DFT results

r2SCAN+SOC predicts that the (100) surface of SrPd2Si2 (I4/mmm) (4.3 Å film) (remark: doubtful) has a density of electronic states g(E) within roughly 0.2 eV on either side of the Fermi level of 0.632 states/eV per atom.
r²SCAN gives CFeInNi2 (P4/mmm) (remark: not the ground state) a density of electronic states g(E) within roughly 0.4 eV on either side of the Fermi level of 0.510 states/eV per atom, a spin polarization near E_F of -0.14 % and a highest spin moment of any atom of 2.199 μ_B.
HSE03 gives the (101) surface of PbSe2Sn (P4/nmm) (thickness t = 8.0 Å) a theoretical band-gap energy of 1.1 eV.
r²SCAN predicts that a neutral arsenic monovacancy (VAs) (site 4 of 5) in Al5As5GaP (Pmm2) (24-atom cell, μ_i = μ_i(pure element)) has a formation energy E_f of 4.3 eV.
r2SCAN+rVV10 gives a neutral Pt vacancy (next to 2 Mo, 6 Ni and 4 Pt) in MoPt6Ni5 (Cmmm) (36-atom cell, from the pure elements) a formation energy E_f of 1.8 eV.
GGA-PBEsol gives V3B3C (Cmcm) an E_form of -0.8 eV/atom.
r²SCAN predicts that the (11-20) surface of BaF6Ni (R-3m) (thickness t = 7.3 Å) has an ionization potential of 9.1 eV.
r2SCAN+rVV10 predicts that a palladium-on-nickel substitution (PdNi) in CuNi4Ta (F-43m) (1 in every 16 substituted) (remark: doubtful: it includes the strain energy of another functional's geometry) has a substitution energy E_sub of 0.5 eV.
HSE gives Ba substituting for Sr in Sr3Rh2Zn (R-3c) (1 in 12) a substitution energy E_sub of 0.0 eV.
OFR2 gives a neutral barium monovacancy (VBa) in Au2BaGa2 (P4/nmm) (40-atom cell, μ_i = μ_i(pure element)) (remark: doubtful: it includes the strain energy of another functional's geometry) a formation energy E_f of 3.5 eV.
GGA-PBEsol gives hexagonal Si2V a density of electronic states g(E) within roughly 0.2 eV on either side of the Fermi level of 0.589 states/eV per atom.
r²SCAN gives the (010) surface of NbNiPZr (P2_1/m) (thickness t = 7.1 Å) a density of electronic states g(E) within roughly 0.2 eV on either side of the Fermi level of 0.920 states/eV per atom.